LDA on r2SCAN+rVV10 geometries run on polar o-phase (Pca21) HfO2 (101) film with 8 layers of metal ions and vacuum on both sides, polar direction c, strained -1.5% along both in-plane directions, compensating ions added per 35 Å² cell: 1 OH⁻ on the positive side, 1 H⁺ on the negative side (remark: not checked against measurements) finished: surface formation energy (mean of both faces, relative to the equally strained crystal and free H2O at 0 K) = 1.36 J m⁻², energy relative to the bulk monoclinic (P21/c) phase without strain and free H2O at 0 K = 423.3 meV per cation, bulk energy change from the unstrained monoclinic (P21/c) phase to the parent crystal at the slab's strain = 49.6 meV per cation
r2SCAN+rVV10 run on polar o-phase (Pca21) Hf0.5Zr0.5O2 (011) film with 8 layers of metal ions and vacuum on both sides, polar axis c, Hf and Zr in alternate planes, in-plane lattice relaxed, with areas as cut, with 1 × (OH⁻ added on the positive face and H⁺ added on the negative face) per 37 Å² cell (remark: not checked against measurements) finished: surface formation energy (mean of both faces, relative to the crystal and free H2O at 0 K) = 1.36 J m⁻², relative energy (references: bulk monoclinic P21/c and free H2O, 0 K) = 435.3 meV per cation, E(parent bulk) − E(monoclinic P21/c bulk) = 38.7 meV per cation
PBEsol on r2SCAN+rVV10 geometries run on freestanding ZrO2 membrane with (-111) faces and 5 cation layers, derived from the monoclinic P21/c polymorph, 4 O replaced by 2 F apiece on each surface per 44 Å² cell (remark: not checked against measurements) finished: surface formation energy (mean of both faces, relative to the crystal and free HF and H2O at 0 K) = -0.99 J m⁻², E_form referenced to monoclinic P21/c bulk and free molecular HF and H2O at 0 K = -275.5 meV per cation, E_sub per substitution of 2 F for one O on the pristine slab, using HF and producing H2O (negative when energetically favoured) = -1.438 eV, magnitude of the vacuum-level offset between the two faces = 0.00 eV